Computed values

B1 Pd5 (space group P2<sub>1</sub>/c), (11-2) surface; r2SCAN meta-GGA; E<sub>surf</sub> 1.68 J/m²
Ca1 Hg1 O2 (space group R-3m); HSE06 hybrid DFT; calculated minimum direct band gap 2.58 eV